Calculated properties

DFT (PBEsol) predicts that AlN [P63mc, hexagonal] (wurtzite, [0001] tension under constant 2 GPa hydrostatic tensile stress, other stress components relaxed, stress and strain relative to the hydrostatic state) has a true tensile stress (at 15% tensile strain) of 38.4 GPa, a true tensile stress (at 15.8% tensile strain) of 38.6 GPa, a true tensile stress (at 17.5% tensile strain) of 37.9 GPa and a true tensile stress (at 20% tensile strain) of 33.1 GPa.

r2SCAN meta-GGA predicts that TiN [Fm-3m] (in uniaxial strain normal to (111), lateral lattice held) (remark: past the first instability in r2SCAN) has a true tensile stress (at 15% tensile strain) of 61.3 GPa, a true tensile stress (at 18% tensile strain) of 69.7 GPa, a true tensile stress (at 21% tensile strain) of 77.0 GPa, a true tensile stress (at 24% tensile strain) of 83.3 GPa, a true tensile stress (at 27% tensile strain) of 88.7 GPa and a true tensile stress (at 30% tensile strain) of 93.2 GPa.

DFT (PBEsol) gives a periodically ordered alloy containing 1 Sc_Ga per 8 Ga lattice sites in AsGa [F-43m, cubic] (neutral Ga7ScAs8 supercell, space group F-43m, uniaxial tension along [111], all other stress components relaxed) a true tensile stress (at 15% tensile strain) of 10.4 GPa, a true tensile stress (at 16.2% tensile strain) of 10.4 GPa and a true tensile stress (at 17.5% tensile strain) of 9.65 GPa.

RPBE predicts that BaO3Ti [P4mm, tetragonal] (tetragonal perovskite structure, in tension along [110], other stresses relaxed) (remark: in r2SCAN the structure is unstable, or nearly so, even before it's strained) has a true tensile stress (at 45% tensile strain) of 41.6 GPa, a true tensile stress (at 47.5% tensile strain) of 41.4 GPa, a true tensile stress (at 50% tensile strain) of 41.2 GPa and a true tensile stress (at 52.5% tensile strain) of 40.8 GPa.

RPBE gives Al2O3 [R-3c, rhombohedral] (corundum-type, [2-1-10] tensile loading, remaining stresses kept at zero) a true tensile stress (at 1% tensile strain) of 3.61 GPa, a true tensile stress (at 2.5% tensile strain) of 8.88 GPa, a true tensile stress (at 5% tensile strain) of 16.9 GPa, a true tensile stress (at 7.5% tensile strain) of 23.5 GPa, a true tensile stress (at 10% tensile strain) of 28.5 GPa and a true tensile stress (at 12.5% tensile strain) of 31.5 GPa.

RPBE gives Si2W [I4/mmm, tetragonal] (C11b phase, tensile loading in the [100] direction with the other stresses relaxed, hydrostatic pressure fixed at 8 GPa, stress and strain measured from the hydrostatically loaded state) a true tensile stress (at 1% tensile strain) of 4.01 GPa, a true tensile stress (at 2.5% tensile strain) of 9.58 GPa, a true tensile stress (at 5% tensile strain) of 17.9 GPa, a true tensile stress (at 7.5% tensile strain) of 25.0 GPa, a true tensile stress (at 10% tensile strain) of 31.0 GPa and a true tensile stress (at 12.5% tensile strain) of 35.9 GPa.

RPBE predicts that Ir [Fm-3m, cubic] (tensile loading in the [111] direction, uniaxial stress state) has a true tensile stress (at 1% tensile strain) of 5.71 GPa, a true tensile stress (at 2.5% tensile strain) of 13.5 GPa, a true tensile stress (at 5% tensile strain) of 24.3 GPa and a true tensile stress (at 7.5% tensile strain) of 32.8 GPa.

r2SCAN meta-GGA gives CSi [P63mc, hexagonal] (4H, uniaxial tensile stress along [0001]) a true tensile stress (at 15% tensile strain) of 48.3 GPa, a true tensile stress (at 16.2% tensile strain) of 47.8 GPa and a true tensile stress (at 17.5% tensile strain) of 46.5 GPa.

RPBE gives Cu [Fm-3m, cubic] (tensile loading in the [111] direction, uniaxial stress state) a true tensile stress (at 1% tensile strain) of 1.73 GPa, a true tensile stress (at 2.5% tensile strain) of 4.23 GPa, a true tensile stress (at 5% tensile strain) of 7.95 GPa, a true tensile stress (at 7.5% tensile strain) of 11.1 GPa and a true tensile stress (at 10% tensile strain) of 13.6 GPa.

DFT (PBEsol) predicts that a periodically ordered alloy containing 1 B_Si per 16 Si lattice sites in Si [Fd-3m, cubic] (neutral Si15B supercell, space group F-43m, uniaxial tension along [111], all other stress components relaxed) has a true tensile stress (at 1% tensile strain) of 1.48 GPa, a true tensile stress (at 2.5% tensile strain) of 3.73 GPa, a true tensile stress (at 5% tensile strain) of 7.57 GPa, a true tensile stress (at 7.5% tensile strain) of 11.3 GPa, a true tensile stress (at 10% tensile strain) of 14.9 GPa and a true tensile stress (at 12.5% tensile strain) of 17.8 GPa.

RPBE predicts that Ru [Fm-3m, cubic] (tensile loading in the [111] direction, uniaxial stress state) (remark: past the first instability in r2SCAN) has a true tensile stress (at 5% tensile strain) of 23.2 GPa, a true tensile stress (at 7.5% tensile strain) of 31.6 GPa, a true tensile stress (at 10% tensile strain) of 37.9 GPa, a true tensile stress (at 12.5% tensile strain) of 42.2 GPa, a true tensile stress (at 15% tensile strain) of 44.8 GPa and a true tensile stress (at 17.5% tensile strain) of 45.9 GPa.

r2SCAN meta-GGA predicts that GaN [P63mc, hexagonal] (WZ structure, constant hydrostatic P = 8 GPa, tension ∥ [0001], other σ_ij relaxed, σ and ε referenced to the hydrostatic state at P) has a true tensile stress (at 1% tensile strain) of 3.76 GPa, a true tensile stress (at 2.5% tensile strain) of 9.71 GPa, a true tensile stress (at 5% tensile strain) of 19.1 GPa, a true tensile stress (at 7.5% tensile strain) of 27.8 GPa, a true tensile stress (at 10% tensile strain) of 35.5 GPa and a true tensile stress (at 12.5% tensile strain) of 41.4 GPa.